{"formula": "ordered GaAs0.5Sb0.5", "sg": "P3m1", "xc": "r2SCAN", "unit-cell edge length a [angstrom]": 4.163, "c-axis length [angstrom]": 6.876, "calculated density [g/cm³]": 5.409, "average distance from each atom to its closest neighbor [angstrom]": 2.513, "minimum interatomic distance [angstrom]": 2.467}
{"formula": "NbTa2SrC6", "sg": "Cm", "xc": "PBE", "enthalpy of formation [eV atom⁻¹]": 0.11}
{"formula": "(010) NiPdCoFe3 surface", "sg": "Cm", "case": "slab thickness = 5.4 Å", "xc": "PBEsol", "WF [eV]": 4.76}
{"formula": "ZrSiC2", "sg": "P3m1", "case": "neutral point defect V_Zr (site 2 of 3), relative to the pure elements, supercell of 36 atoms", "xc": "RPBE", "remark": "doubtful: it includes the strain energy of another functional's geometry", "formation energy E_f [eV]": 7.19}
{"formula": "(110) InSc2Y2N5 surface", "sg": "I4mm", "case": "slab thickness = 7.0 Å", "xc": "PBEsol", "ionization potential (IP) [eV]": 3.50}
{"formula": "(11-20) ordered WGe0.5Si0.5 surface", "sg": "P-6m2", "case": "slab thickness = 6.3 Å", "xc": "r2SCAN", "density of states N(E) averaged over approximately E_F ± 0.2 eV [states/eV per atom]": 0.344}
{"formula": "(101) CuAl2-type NiZr2 surface", "case": "slab thickness = 4.1 Å", "xc": "r2SCAN", "WF [eV]": 3.57}
{"formula": "CdZn2Mg4O7", "sg": "C2/m", "xc": "PBE", "hole effective mass (harmonic mean over directions) [m₀]": 1.276, "excess enthalpy over a mechanical mixture of C2/m Mg4Zn3O7 and C2/m Mg4Cd3O7 [meV atom⁻¹]": 17.21}
{"formula": "TiNbAlC", "sg": "P-6m2", "xc": "PBE", "density of states N(E) averaged over approximately E_F ± 0.4 eV [states/eV per atom]": 0.341}
{"formula": "(110) zinc-blende GaSb surface", "sg": "F-43m", "case": "slab thickness = 11.0 Å", "xc": "HSE06", "ionization potential (IP) [eV]": 4.89, "expt.": "ionisation energy = 4.79 eV (single crystal, (110) face, 1x1 surface)"}
{"formula": "(010) Sn3Ge3SeS2Te3 surface", "sg": "Cm", "case": "slab thickness = 12.4 Å", "xc": "HSE06@PBE", "ionization potential (IP) [eV]": 4.87}
{"formula": "AlGaIn2O6", "sg": "R3", "xc": "HSE06@PBE", "theoretical max. energy gap near E_F [eV]": 3.383, "theoretical E_LUMO − E_HOMO [eV]": 3.383}
{"formula": "(100) ordered In0.5Ga0.5S surface", "sg": "Pmn2_1", "case": "slab thickness = 7.5 Å", "xc": "PBEsol", "specific surface energy [J/m2]": 0.53}
{"formula": "Mn2Na2CS", "sg": "P4mm", "case": "neutral point defect Mn_i, supercell size: 24 atoms", "xc": "PBEsol", "remark": "doubtful", "largest displacement magnitude among host-lattice atoms [angstrom]": 2.054}
{"formula": "Hf2Se3Te", "sg": "Cm", "case": "sheet, 1 layer", "xc": "PBE+D3(BJ)", "remark": "doubtful", "WF [eV]": 4.84}
{"formula": "(11-20) In2CS surface", "sg": "R3m", "case": "slab thickness = 7.7 Å", "xc": "WC", "theoretical VBM–CBM gap [eV]": 0.52}